r2SCAN ΔSCF on HSE06 geometries run on SiO₂-covered Si(110), Si atom (bonded to 2 O at 1.64 to 1.67 Å and 2 Si at 2.33 to 2.38 Å; 2.4 Å from the defect's centre; 0.8 Å into the Si from the interface) at a Si vacancy (charge -1; spin moment 1 μB; 1.0 Å into the Si from the interface) in a stack (remark: atoms' shifts narrowly missed their lab check; one small model of the interface; the mean of any spin-split line; the frozen core made Si's shifts 12% too large in test molecules) finished: EB(Si 2p, with defect) − EB(Si 2p, same atom without defect) = 0.73 eV
PBEsol ΔSCF on r2SCAN geometries run on diamond cubic Si in Fd-3m, Zn on Si's site next to interstitial F, charge -1, atom: Si with 3 Si at 2.31 to 2.34 Å, 1 Zn at 2.33 Å and 1 F at 2.94 Å, 2.3 Å from the defect (remark: such values missed their lab check; one k-point can split like atoms by about 0.3 eV; the frozen core may make Si's shifts 10 to 20% too large) finished: Si 2p core-level shift (CLS) referenced to the ideal bulk crystal = -0.99 eV